Q: What does RPA@PBEsol give for Ni$_{2}$Al$_{2}$Ge [P$\bar{3}$m1, No. 164] (remark: doubtful: it includes the strain energy of another functional's geometry)?
A: The E$_{form}$ is -0.4 eV per atom.

Task: estimate the WC result for Ni$_{4}$Au [C2/m, No. 12].
Answer: magnetization M 0.5 μB/atom